DFT results

Crystal	Symmetry	Theory	V/N [A^3/atom]
tetragonal CeCo2Ge2	No. 139	DFT-r2SCAN	16.5
cubic Na14Ba14CaN6	No. 225	DFT-r2SCAN	41.5
orthorhombic MoCr5	No. 65	DFT-r2SCAN	13.3
orthorhombic V12CoGe3	No. 47	DFT-r2SCAN	13.0